formula; space group; method; calculated VBM–CBM gap [eV]; observed
BiTcO5 (bismuth technetium oxide); P-1; HSE06; 2.7; -
Cs2NaGdH6 (cesium sodium gadolinium hydride); Fm-3m; HSE06; 3.6; -
chalcopyrite CuBSe2; -; an optimally tuned hybrid with spin-orbit coupling; 2.5; -
Ba3PtZrSe2S4; Cc; HSE06; 2.2; -
LiCuMg2Te2I2; P-421m; HSE06; 3.0; -
ZnIn10Al8SiP20; P1; r2SCAN+rVV10; 1.8; -
AgCuAl2S4 (silver copper aluminum sulfide); I-4; HSE06; 3.1; -
Zr19N20 (zirconium nitride); I4/m; r2SCAN; 0.0; -
Ca3B2P4; C2/c; HSE06; 1.2; -
C7N2S2F5; C2/c; an optimally tuned hybrid; 2.9; -
SiC; Aem2; HSE06; 3.1; SiC (4H, P63mc): band gap 3.2 eV (298 K)
CsPb26Se26Br; Fm-3m; HSEsol; 0.8; -